When an O atom (bonded to 2 In and 1 Ga; 2.94 Å from the defect) at interstitial H (charge +1; as a hydroxyl; nearest metals Ga at 2.3 Å, Ga at 2.5 Å, In at 3.2 Å, Ga at 3.4 Å and In at 3.5 Å) in InGaZnO₄ quenched into the amorphous state at 270 K ps⁻¹ is calculated with r²SCAN (remark: such values missed their lab check; a learned potential made the glass; includes a lasting rearrangement of the glass), the ¹⁷O QCC (C_Q) is 4.76 MHz and the asymmetry η_Q of the quadrupole coupling tensor is 0.72.